Simulation summary

| compound | symmetry | functional | formation energy [eV per atom] |
|---|---|---|---|
| PdScTe$_3$ | P$\bar{3}$1c | r2SCAN+rVV10 | -0.8 |